{"compound": "InGa3P3Sb", "space_group": "Pm", "system": "neutral Ga vacancy (next to 4 P), 32-atom cell, from the pure elements", "method": "DFT-r2SCAN", "E_form [eV]": 3.88}
{"compound": "LaNi₄Zn₂ (100)", "space_group": "I4/mmm, no. 139", "system": "film 9.3 angstroms in thickness", "method": "WC", "electron work function [eV]": 3.54}
{"compound": "Sr₂ScRuO₆", "space_group": "R3̄, no. 148", "system": "point defect Liᵢ[0], 30-atom supercell", "method": "DFT-HSE06", "remark": "not the ground state; doubtful", "calculated maximum bandgap in the neighbourhood of the Fermi energy [eV]": 0.867}
{"compound": "LaLuSc₂O₆", "space_group": "Imm2, no. 44", "system": "point defect Y_Sc, on 1 of 6 sublattice sites", "method": "PET-OMat-S (machine-learned potential)", "energy of substitution [eV]": 0.47}
{"compound": "Ca₂Fe₂Ge₂N (010)", "space_group": "C2/m, no. 12", "system": "film 7.9 angstroms in thickness", "method": "WC", "remark": "doubtful: it includes the strain energy of another functional's geometry", "specific surface energy [J m-2]": 1.75}
{"compound": "YAsTe", "space_group": "Pnma", "system": "(001) surface, 6.0 Å film", "method": "DFT-PBEsol", "mean distance to the closest neighbouring atom [Å]": 2.951, "film thickness (nucleus to nucleus) [Å]": 4.237, "shortest interatomic distance d_min [Å]": 2.784}
{"compound": "CaRh₆As₄", "space_group": "P6̄m2, no. 187", "system": "point defect P_As (9-fold site), on 1 of 12 sublattice sites", "method": "HSE03", "electronic density of states near the Fermi level (within about 0.4 eV) [states/eV per atom]": 0.370}
{"compound": "Ru₂PtNiAl₄", "space_group": "R3̄m, no. 166", "system": "point defect Hᵢ[0], 32-atom supercell", "method": "DFT-r2SCAN", "electronic density of states near the Fermi level (within about 0.4 eV) [states/eV per atom]": 0.360}
{"compound": "Na₂PtSe₂ (100)", "space_group": "Cmc2₁, no. 36", "system": "film 7.4 angstroms in thickness", "method": "r2SCAN+rVV10", "specific surface energy [J m-2]": 0.88}
{"compound": "CsGaC₂O₆", "space_group": "P1̄, no. 2", "method": "DFT-HSE06", "calculated E_gap [eV]": 5.78}
{"compound": "Sc3In2Ga2N7", "space_group": "R3m", "system": "Si substituting for N (site 3 of 7), 4.76% Si", "method": "r2SCAN+D3(BJ)", "calculated maximum bandgap in the neighbourhood of the Fermi energy [eV]": 0.309, "calculated energy separation between the highest filled and lowest empty states [eV]": 0.000}
{"compound": "HfWSi₂C₄", "space_group": "P3m1, no. 156", "system": "point defect Al_Si (site 1 of 2), on 1 of 8 sublattice sites", "method": "r2SCAN+SOC", "energy of substitution [eV]": 0.34}
{"compound": "Ta₅Ti₂C₇", "space_group": "R3̄m, no. 166", "system": "point defect Sc_Ti, 16.7% Sc-doped", "method": "GAM", "electronic density of states near the Fermi level (within about 0.4 eV) [states/eV per atom]": 0.289}
{"compound": "La2Mn3ZnGe4", "space_group": "P-4m2", "system": "neutral Ge-on-Mn antisite (site 3 of 3), 30-atom cell", "method": "DFT-PBEsol", "electronic density of states near the Fermi level (within about 0.4 eV) [states/eV per atom]": 0.578, "DOS spin polarization near EF [%]": -26.69, "total magnetization of the cell [μB]": 17.39, "maximum atom-resolved spin moment [μB]": 2.872}
{"compound": "La₃NPSb (010)", "space_group": "P2₁/m, no. 11", "system": "film 12.9 angstroms in thickness", "method": "DFT-PBEsol", "specific surface energy [J m-2]": 1.01}
{"compound": "ZrSn₄S₇Se₃", "space_group": "P3m1, no. 156", "system": "point defect P_Se (site 1 of 3), on 1 of 9 sublattice sites", "method": "rVV10", "remark": "doubtful: the moment doesn't fit the electron count, so bands are partly filled on this k-mesh", "total magnetization of the cell [μB]": 0.750, "maximum atom-resolved spin moment [μB]": 0.192}